Calculated properties

[HSE] gallium arsenide, pair made of arsenic-site carbon and an arsenic vacancy defect, overall spin moment 0 μB when the defect charge is +2, 1 μB when it is +1 (remark: one charge is never the lowest (negative U); such values missed their lab check): emission width at 0 K (electron capture at charge +2) = 0.11 eV
[DD-r2SCAN] 4H-silicon carbide (space group No. 186), pair made of silicon-site phosphorus and a silicon vacancy defect, on a hexagonal Si lattice site and a quasi-cubic Si lattice site, respectively, total spin moment 2 μB in the -1 charge state and 1 μB in the -2 charge state (remark: such values missed their lab check): emission width at 0 K (electron capture at charge -1) = 0.36 eV, emission width at 0 K (hole capture at charge -2) = 0.38 eV
[DD-r2SCAN] HfZrO4 (space group Pc), C on O's site next to interstitial H, on the O site with 2 Hf + 1 Zr neighbours at a mean 2.11 Å, net spin 1 μB at charge 0 and 0 μB at charge -1, in a metastable form at charge -1 (remark: one charge is never the lowest (negative U); the host also self-traps holes; such values missed their lab check): emission width at 0 K (hole capture at charge -1) = 0.50 eV
[HISS] silicon, pair made of a carbon substitutional and a carbon substitutional, overall spin moment 0 μB when the defect charge is 0, 1 μB when it is -1 (remark: the spin is unsure; may be a broken-symmetry spin state; the pair isn't bound at some charges; such values missed their lab check): emission width at 0 K (electron capture at charge 0) = 0.16 eV, emission width at 0 K (hole capture at charge -1) = 0.18 eV
[DD-r2SCAN] monoclinic hafnium oxide, pair made of oxygen-site carbon and an oxygen vacancy defect, on O bonded to 4 Hf at 2.20 Å on average and O bonded to 3 Hf at 2.08 Å on average, magnetization 0 μB per cell at charge +2 and 1 μB per cell at charge +1, not the lowest-energy form at charge +1 (remark: it has rearranged away from the named sites; one charge is never the lowest (negative U); one vibration describes it poorly; the host also self-traps holes; such values missed their lab check): emission width at 0 K (hole capture at charge +1) = 0.49 eV
[HISS] rutile germanium dioxide (space group No. 136), germanium-site cobalt, overall spin moment 1 μB when the defect charge is 0, 0 μB when it is -1 (remark: such values missed their lab check): emission width at 0 K (electron capture at charge 0) = 0.59 eV
[DD-r2SCAN] β-silicon nitride, pair made of nitrogen-site oxygen and a nitrogen vacancy defect, N sites: CN = 3 to Si, d_avg = 1.73 Å, and CN = 3 to Si, d_avg = 1.74 Å, M = 1 μB (q = -1), 0 μB (q = -2) (remark: such values missed their lab check): emission width at 0 K (electron capture at charge -1) = 0.49 eV, emission width at 0 K (hole capture at charge -2) = 0.58 eV
[HISS] boron nitride (space group No. 216), boron-site manganese, net spin moment: 3 μB for charge +1, 4 μB for charge 0, metastable defect configuration for charge +1 (remark: such values missed their lab check): emission width at 0 K (electron capture at charge +1) = 0.57 eV, emission width at 0 K (hole capture at charge 0) = 0.53 eV
[HISS] bixbyite yttrium oxide, yttrium-site zirconium, Y site, CN = 6 (O), d_avg = 2.28 Å, M = 0 μB (q = +1), 1 μB (q = 0), metastable at q = +1 (remark: the host also self-traps holes; such values missed their lab check): emission width at 0 K (hole capture at charge 0) = 0.61 eV
[HISS] bixbyite indium oxide, pair made of a hydrogen interstitial defect and an oxygen self-interstitial, overall spin moment 1 μB when the defect charge is 0, 0 μB when it is -1 (remark: one charge is never the lowest (negative U); the host also self-traps holes; such values missed their lab check): emission width at 0 K (hole capture at charge -1) = 0.44 eV
[HISS] aluminum nitride, pair made of aluminum-site zinc and an aluminum vacancy defect, overall spin moment 3 μB when the defect charge is +1, 2 μB when it is 0 (remark: the same atoms are lower as another defect; the spin is unsure; may be a broken-symmetry spin state; such values missed their lab check): emission width at 0 K (electron capture at charge +1) = 0.52 eV
[HISS] α-Al2O3 (space group R-3c), Mg on Al's site next to a vacancy of O, net spin 1 μB at charge 0 and 0 μB at charge -1 (remark: such values missed their lab check): emission width at 0 K (electron capture at charge 0) = 0.79 eV, emission width at 0 K (hole capture at charge -1) = 0.82 eV
[r²SCAN] hexagonal lanthanum oxide, lanthanum-site nickel, net spin moment: 2 μB for charge -1, 1 μB for charge -2, metastable defect configuration for charge -1 (remark: it has rearranged away from the named sites; the host also self-traps holes; such values missed their lab check): emission width at 0 K (hole capture at charge -2) = 0.45 eV
[r²SCAN] germanium, pair made of an arsenic substitutional and a carbon substitutional, overall spin moment 1 μB when the defect charge is 0, 0 μB when it is -1 (remark: the pair isn't bound at some charges; such values missed their lab check): emission width at 0 K (hole capture at charge -1) = 0.12 eV
[DD-r2SCAN] rutile titanium dioxide, titanium-site mercury, overall spin moment 1 μB when the defect charge is -1, 0 μB when it is -2 (remark: one charge is never the lowest (negative U); depends on the cell's size; such values missed their lab check): emission width at 0 K (electron capture at charge -1) = 0.50 eV
[HISS] diamond (carbon), technetium substitutional, overall spin moment 1 μB when the defect charge is 0, 0 μB when it is -1 (remark: such values missed their lab check): emission width at 0 K (electron capture at charge 0) = 0.12 eV, emission width at 0 K (hole capture at charge -1) = 0.12 eV
[HISS] IGZO (space group No. 10), pair made of gallium-site tin and an indium vacancy defect, cations ordered, In site, first shell of 6 O with mean distance 2.19 Å, m_tot = 2 μB at q = +2 and 1 μB at q = +1 (remark: the same atoms are lower as another defect; such values missed their lab check): emission width at 0 K (electron capture at charge +2) = 0.53 eV
[HISS] zircon (ZrSiO4), silicon-site phosphorus, overall spin moment 0 μB when the defect charge is +1, 1 μB when it is 0 (remark: one charge is never the lowest (negative U); such values missed their lab check): emission width at 0 K (hole capture at charge 0) = 0.60 eV
[DD-r2SCAN] 2H-WSe2 (space group P63/mmc), vacancy of Se, net spin 0 μB at charge 0 and 1 μB at charge -1 (remark: such values missed their lab check): emission width at 0 K (electron capture at charge 0) = 0.10 eV, emission width at 0 K (hole capture at charge -1) = 0.09 eV
[HISS] zinc oxide, pair made of zinc-site indium and a zinc vacancy defect, overall spin moment 2 μB when the defect charge is +1, 1 μB when it is 0 (remark: such values missed their lab check): emission width at 0 K (electron capture at charge +1) = 0.48 eV
[r²SCAN] Si2N2O (space group Cmc21), vanadium (V, which isn't a vacancy) on Si's site, net spin 0 μB at charge +1 and 1 μB at charge 0 (remark: such values missed their lab check): emission width at 0 K (electron capture at charge +1) = 0.59 eV
[HISS] monoclinic zirconia (space group No. 14), zirconium-site arsenic, overall spin moment 1 μB when the defect charge is 0, 0 μB when it is -1 (remark: one charge is never the lowest (negative U); such values missed their lab check): emission width at 0 K (electron capture at charge 0) = 0.68 eV
[HSE] cadmium telluride, cadmium-site silver, overall spin moment 1 μB when the defect charge is 0, 0 μB when it is -1 (remark: such values missed their lab check): emission width at 0 K (electron capture at charge 0) = 0.08 eV, emission width at 0 K (hole capture at charge -1) = 0.07 eV
[HSE] zinc-blende InP (space group F-43m), Bi on In's site, net spin 1 μB at charge +1 and 0 μB at charge 0 (remark: such values missed their lab check): emission width at 0 K (electron capture at charge +1) = 0.15 eV, emission width at 0 K (hole capture at charge 0) = 0.14 eV